First-principles data

Compound  Space group  Method  ε′(633 nm)  Imaginary part of the dielectric function at 633 nm
Pt8In2Sb  P4/mmm  r2SCAN  -11  36
PtLaSr  Pmmn  r2SCAN+rVV10  -6.1  10
Ga₄AuAg₄  I4/mmm  r2SCAN  -26  23
Pt₂AcLiSi₂  P3̄m1  r2SCAN  0.62  14
AgPd  P6̄m2  r2SCAN  -5.6  15
NiCo  P3̄m1  r2SCAN  -14  30
Mo₇Ta₃  C2/m  r2SCAN  -1.4  24
BiY₆As₂P₃  C2/m  r2SCAN  7.8  9.9
Ru₂VSc  Fm3̄m  r2SCAN  0.80  36
Ta4NbGeB2  I4/mcm  r2SCAN  3.8  22
Co2AsTe  P-6m2  r2SCAN  -5.9  19
La3Rh9B2As  P-3m1  r2SCAN  3.9  22
rock-salt gadolinium arsenide  -  r2SCAN+rVV10  7.7  11
WLa₂C₂  P4₂/mnm  r2SCAN  2.4  19
VGe2  I4/mcm  r2SCAN  7.9  29
Nd3Co13B2  P6/mmm  r2SCAN  -4.7  22